Simulation summary

intermetallic BaMgGa<sub>3</sub>(100) surface [No. 119] (6.8 Å film) was studied in r2SCAN, where its theoretical band gap E<sub>g</sub> equals 0.0 eV.
intermetallic V<sub>3</sub>Mo<sub>2</sub>Ru(110) surface [No. 123] (6.4 Å film) was studied in HSE06, where its theoretical band gap E<sub>g</sub> equals 0.0 eV.
Within HSE06, Hf2N2O [I4/mmm] is found to have a theoretical band gap E<sub>g</sub> of 3.0 eV.
Within sX-LDA, TlO<sub>4</sub>Br(001) surface [No. 62] (3.8 Å film) is found to have a theoretical band gap E<sub>g</sub> of 5.2 eV.
Within sX-LDA, the (100) surface of Na2CN2 [C2/m] (9.5 Å film) is found to have a theoretical band gap E<sub>g</sub> of 2.9 eV.
IrPTe(010) surface [No. 29] (18.2 Å film) was studied in HISS, where its theoretical band gap E<sub>g</sub> equals 1.6 eV.
A (001) film of IrNiO4 (about 10 Å thick (on the ordered crystal's own axes), with S for the outermost O) was studied in LDA, where its theoretical band gap E<sub>g</sub> equals 0.0 eV.
K<sub>3</sub>OBr(100) surface [No. 127] (7.3 Å film) was studied in HISS, where its theoretical band gap E<sub>g</sub> equals 2.5 eV.
The (11-20) surface of CaVB4 [P6/mmm] (9.1 Å film) was studied in HSE06, where its theoretical band gap E<sub>g</sub> equals 0.0 eV.
Within PBEsol+SOC, intermetallic MnFe<sub>2</sub>Co<sub>3</sub> [No. 65] is found to have a theoretical band gap E<sub>g</sub> of 0.0 eV.
Within HSE06, intermetallic TiNbV(110) surface [No. 129] (8.9 Å film) is found to have a theoretical band gap E<sub>g</sub> of 0.0 eV.
In<sub>2</sub>Pd<sub>4</sub>SnSbBi<sub>2</sub> [No. 8] was studied in r²SCAN+SOC, where its theoretical band gap E<sub>g</sub> equals 0.0 eV.
ZnAcAsO(101) surface [No. 129] (7.6 Å film) was studied in HSE06, where its theoretical band gap E<sub>g</sub> equals 1.7 eV.
The (11-20) surface of MgLa2SnO6 [R-3] (5.7 Å film) was studied in optB88-vdW, where its theoretical band gap E<sub>g</sub> equals 2.9 eV.
B19 PtTi [No. 51] was studied in PBEsol+DMFT, where its theoretical band gap E<sub>g</sub> equals 0.0 eV.
intermetallic Au<sub>2</sub>Zn<sub>3</sub>(11-20) surface [No. 164] (8.6 Å film) was studied in HSE06, where its theoretical band gap E<sub>g</sub> equals 0.0 eV.
Within PBEsol+SOC, intermetallic RhCo<sub>3</sub>Ni<sub>2</sub>(11-20) surface [No. 156] (3.8 Å film) is found to have a theoretical band gap E<sub>g</sub> of 0.0 eV.
Within HSE06, ZnAu<sub>2</sub>At<sub>4</sub>(101) surface [No. 121] (5.7 Å film) is found to have a theoretical band gap E<sub>g</sub> of 3.1 eV.
Within HSE06, intermetallic CaCuBi(10-10) surface [No. 186] (15.9 Å film) (remark: doubtful) is found to have a theoretical band gap E<sub>g</sub> of 0.2 eV.
Within GW (G0W0@r²SCAN), thallium chloride (TlCl) [No. 225] is found to have a theoretical band gap E<sub>g</sub> of 3.9 eV. Experiment gives TlCl (Pm-3m) a band gap of 3.22 eV (indirect).
A sheet of Ga2SeS [P2/m] (1 layer) was studied in HSE06+D3(BJ), where its theoretical band gap E<sub>g</sub> equals 3.0 eV.
Within HSE06, SrMg5Se5S [Cm] is found to have a theoretical band gap E<sub>g</sub> of 3.1 eV.
Within HISS, Ag<sub>3</sub>SbO<sub>4</sub> [No. 91] is found to have a theoretical band gap E<sub>g</sub> of 1.9 eV.
beta-GaN was studied in PBEsol, where its theoretical band gap E<sub>g</sub> equals 1.7 eV. In experiments on GaN (F-43m), the band gap is 3.3 eV (zincblende, 0 K, direct).